Computed values

Crystal & Symmetry & Case & Theory & Remark & Formation energy E_f [eV] \\
\hline
CaZnO2 & #62 & neutral calcium-site vacancy (V_Ca), 32-atom cell, from the pure elements & r2SCAN+D3(BJ)-ATM & doubtful: it includes the strain energy of another functional's geometry & 8.87 \\
Cr6InSi & Pm-3 & neutral In vacancy, 32-atom cell, from the pure elements & r2SCAN meta-GGA & - & 2.14 \\
Ta5Ru6Pt & #12 & neutral tantalum-site vacancy (V_Ta) (site 2 of 3), 24-atom cell, from the pure elements & r2SCAN meta-GGA & - & 3.23 \\
Ir5GaAl4 & P4/mmm & neutral Ga-on-Ir antisite (site 1 of 3), 40-atom cell, from the pure elements & HSE06 hybrid DFT & doubtful: it includes the strain energy of another functional's geometry & 3.38 \\
CrAl2 & #63 & neutral aluminum-site vacancy (V_Al) (next to 10 Al and 4 Cr), 48-atom cell, Cr-rich & PET-OMat-S (machine-learned potential) & doubtful: it relaxed to a cell whose proportions differ from the given one's by over 8% & 1.37 \\
HfZr4C4 & I4/m & neutral Zr vacancy, 36-atom cell, from the pure elements & HSE06 hybrid DFT & doubtful: it includes the strain energy of another functional's geometry & 7.44 \\
V2Co2Au & #127 & neutral gold-site vacancy (v_Au), 30-atom cell, from the pure elements & r2SCAN+rVV10 & doubtful: it includes the strain energy of another functional's geometry & 2.21 \\
Zr4CoNi & #97 & neutral cobalt-on-nickel antisite (Co_Ni), 24-atom cell, from the pure elements & DFT (PBEsol) & - & 0.19 \\
Y2VIr3 & R-3m & neutral Ir-on-V antisite, 24-atom cell, from the pure elements & r2SCAN-L & doubtful: it includes the strain energy of another functional's geometry & 0.61 \\
In4Ga3P3As4 & Cm & neutral Ga-on-As antisite (site 1 of 4), 42-atom cell, from the pure elements & r2SCAN+rVV10 & doubtful: it includes the strain energy of another functional's geometry & 2.14 \\
NaGeP & #186 & neutral germanium-on-phosphorus antisite (Ge_P), 24-atom cell, from the pure elements & TM & doubtful: it includes the strain energy of another functional's geometry & 1.14 \\
Ca2Cu4ZnSi3 & #115 & neutral copper-on-silicon antisite (Cu_Si) (4-fold site), 30-atom cell, from the pure elements & N12 & doubtful: it includes the strain energy of another functional's geometry & 1.05 \\
HfPdSi & #11 & neutral palladium-site vacancy (V_Pd) (next to 5 Hf, 3 Pd and 4 Si), 36-atom cell, from the pure elements & DFT (PBEsol) & - & 2.73 \\
CdZn5SeTe5 & P3m1 & neutral Cu interstitial, 36-atom cell, from the pure elements & DFT-LDA & doubtful: it includes the strain energy of another functional's geometry & 2.10 \\
Hf5Si4 & #162 & neutral interstitial oxygen (O_i), 54-atom cell, Si-rich & SevenNet-l3i5 (machine-learned potential) & - & -2.52 \\
NbCoAl & #38 & neutral cobalt-on-niobium antisite (Co_Nb) (next to 5 Al, 7 Co and 4 Nb), 36-atom cell, from the pure elements & DFT (PBEsol) & - & 0.85 \\